Simulation summary

[r²SCAN+rVV10] bare Cu(100) slab, Si atom (in ClH2Si; bonded to 2 H and Cl, and to 4 Cu of the surface) of the adsorbed product of the step SiH2Cl2 → SiH2Cl* + Cl*, areal coverage of 0.99 per square nanometer (remark: the product may have lower forms): bond length Si-H = 1.62 Å, bond length Si-Cl = 2.07 Å, shortest bond length Si-Cu (to the surface) = 2.37 Å, longest bond length Si-Cu (to the surface) = 2.41 Å, height above the adsorbate-free surface's top heavy atom = 1.6 Å